Computed values

Formula & Space group & Method & Energy of formation [eV per atom] \\
\hline
hexagonal DyH3 & - & r²SCAN & -0.7 \\
Ga3AsSe3 & Cm & r²SCAN+rVV10 & -0.6 \\